{"formula": "CGeSi3", "sg": "R3m", "xc": "PET-MAD-S 1.6 (machine-learned potential)", "lowest optical phonon frequency at Γ (imaginary shown as negative) [1/cm]": 67.22}
{"formula": "ordered In0.25Ga0.5Al0.25As", "sg": "R3m", "case": "on the lattice of InGa2AlP4", "xc": "HSE06", "calculated electronic band gap [eV]": 1.6}